[r2SCAN meta-GGA] ScRhAl (Pnma), (001) surface: specific surface energy = 1.75 J m⁻²